Computed values

Q: What does DFT-r2SCAN give for ScCuSi3 (P2/m)?
A: The elastic constant C$_{11}$ is 174 GPa, the elastic constant C$_{12}$ is 63.6 GPa, the elastic constant C$_{13}$ is 67.6 GPa, the elastic constant C$_{22}$ is 177 GPa, the elastic constant C$_{23}$ is 78.4 GPa and the elastic constant C$_{33}$ is 257 GPa.

Task: estimate the DFT-r2SCAN result for BaZnAl$_{3}$ (I4mm).
Answer: elastic constant C$_{11}$ 101 GPa, elastic constant C$_{12}$ 18.9 GPa, elastic constant C$_{13}$ 42.7 GPa, elastic constant C$_{33}$ 84.5 GPa, elastic constant C$_{44}$ 53.7 GPa and elastic constant C$_{66}$ 39.2 GPa

Q: What does DFT-r2SCAN give for LaPtAg$_{2}$ (Cmcm)?
A: The elastic constant C$_{44}$ is 28.0 GPa, the elastic constant C$_{55}$ is 37.6 GPa and the elastic constant C$_{66}$ is 22.7 GPa.

Task: estimate the DFT-r2SCAN result for Mg$_{2}$NiCuGe$_{2}$ (Ibam).
Answer: elastic constant C$_{44}$ 37.1 GPa, elastic constant C$_{55}$ 53.8 GPa and elastic constant C$_{66}$ 37.0 GPa

Task: estimate the r2SCAN+U result for InWO$_{4}$ (P2$_{1}$/c).
Answer: elastic constant C$_{46}$ -40.7 GPa

Q: What does DFT-r2SCAN give for Nb2C (Pbcn)?
A: The elastic constant C$_{11}$ is 418 GPa, the elastic constant C$_{12}$ is 185 GPa, the elastic constant C$_{13}$ is 140 GPa, the elastic constant C$_{22}$ is 388 GPa, the elastic constant C$_{23}$ is 180 GPa and the elastic constant C$_{33}$ is 421 GPa.

Task: estimate the r2SCAN+rVV10 result for SrAl$_{4}$Se$_{7}$ (Pmn2$_{1}$).
Answer: elastic constant C$_{11}$ 48.1 GPa, elastic constant C$_{12}$ 16.5 GPa, elastic constant C$_{13}$ 8.6 GPa, elastic constant C$_{22}$ 59.2 GPa, elastic constant C$_{23}$ 4.6 GPa and elastic constant C$_{33}$ 45.7 GPa

Q: What does DFT-r2SCAN give for PtCuSn$_{2}$ (P-3m1)?
A: The elastic constant C$_{11}$ is 142 GPa, the elastic constant C$_{12}$ is 97.7 GPa, the elastic constant C$_{13}$ is 79.2 GPa, the elastic constant C$_{33}$ is 188 GPa, the elastic constant C$_{44}$ is 57.0 GPa and the elastic constant C$_{14}$ is -1.2 GPa.